DFT results

TaTiN2 (space group I4_1/amd), H diffusing interstitially, no tunneling, direction unspecified by r2SCAN + harmonic transition-state theory (remark: not checked against measurements; the real crystal is probably full of vacancies, unlike this ideal one; most of the impurity would be trapped at vacancies, so a measured diffusivity would be lower) -> diffusion isotope effect DD/DH (T = 100 °C) 0.40, diffusion isotope effect DD/DH (T = 400 °C) 0.60, diffusion isotope effect DD/DH (T = 800 °C) 0.68